* Cr2Ni2AgAu3 (Fmmm), on the lattice of Cr2Pd2AgAu3: PBEsol+DMFT largest screened d-shell local moment in the paramagnetic phase 4.489 μ_B, maximum short-time (τ = 0) d-shell moment 4.552 μ_B
* Y2TiLi6 (P6/mmm): PBEsol+DMFT largest screened d-shell local moment in the paramagnetic phase 1.660 μ_B, maximum short-time (τ = 0) d-shell moment 2.276 μ_B, quasiparticle mass renormalization 1.684